Calculations on neodymium iron gold silicide (NdFeAuSi3) (P-6m2) with DFT (PBE) yield a magnetic moment of 0.6 μB/atom.
Calculations on Sn2Si3Ge5 (Cm) (+2.4% biaxial strain in the (100) plane) with GFN1-xTB (tight binding) yield an energy difference ΔE with respect to the unstrained lattice of 11.22 meV atom⁻¹ and a mean in-plane normal stress in the tension-positive convention of 2.885 GPa.
With DFT (PBEsol), we obtain for Pb2SSe (P4/mmm) (+3% uniaxial strain parallel to [001]) a volume of 28 A^3/atom.
With rVV10, we obtain for Re2SSe2Te (P3m1) a DOS within ~0.2 eV of EF of 0.796 states/eV per atom, a spin polarization P close to the Fermi level of 16.65 % and a largest on-site spin moment of 0.365 Bohr magnetons.
With PBE+U, we obtain for silver vanadium titanium fluoride (AgV2TiF11) (C2/m) a volume of 14 A^3/atom.
With PBE0@PBE, we obtain for HNaS (Pbcm) a theoretical Eg (direct) of 4.947 eV.
With PET-MAD-S 1.6 (machine-learned potential), we obtain for tungsten molybdenum oxide (WMoO6) (Fm-3m) a volume of 14 A^3/atom.
With GFN1-xTB (tight binding), we obtain for Mo2S3Se5W2 (Cm) (+2% isotropic strain within the (100) plane) a theoretical band gap of 1.2 eV.
Calculations on GaAl5P6 (Cm) (+3% biaxial strain in the (100) plane) with PBE0@PBE yield a theoretical Eg (direct) of 2.943 eV.
Calculations on Sb2Se3 (Pnma) with PBE+D3(BJ) yield a harmonic mean of the directional hole effective masses of 0.415 m0.
With DFT (PBE), we obtain for calcite-type CMgO3 (+1% isotropic strain within the (0001) plane) an a of 4.732 Å, a unit-cell parameter c of 15.06 Å, a density ρ of 2.875 g cm⁻³, a mean nearest-neighbor separation of 1.467 Å, a minimum first-shell distance around C of 1.299 Å and a longest C bond length in the first coordination shell of 1.299 Å. Measurements on unstrained CMgO3 (calcite type, R-3c) find a = 4.637, c = 15.023 Å. Measurements on unstrained CMgO3 (magnesite, R-3c) find a density of 2.958 g/cm³.
Calculations on W3Ta3PtAg intermetallic (Pmmm) (-0.75% isotropic strain within the (001) plane) with vdW-DF yield a theoretical band gap of 0.0 eV.
Calculations on lithium vanadium selenide (LiV3Se6) (P-3m1) with PBE+D3(BJ) yield a volume of 18 A^3/atom.
With PBE0, we obtain for Ca3AsSb (Pm-3m) (+2.4% uniaxial strain along [110]) a theoretical Eg (direct) of 1.527 eV.
Calculations on a freestanding sheet of BiSb3Te6 (ε_biax = +1% in plane) with PBEsol+D3(BJ) yield an EA of 4.5 eV.
Calculations on palladium sulfide (Pd4S) (P-421c) with r2SCAN meta-GGA yield an a of 5.154 Å, a unit-cell parameter c of 5.626 Å, a density ρ of 10.17 g cm⁻³ and a mean nearest-neighbor separation of 2.343 Å. Measurements on it find a = 5.115, c = 5.59 Å (tetragonal, Pd4Se type) and a density of 10.27 g/cm³ (single crystal, 298 K).